Simulation summary

L12 Ni₃Fe (Pm-3m), Ga atom occupying a Ni lattice site, 1/24 substitution by PBEsol → ΔE_sub -0.4 eV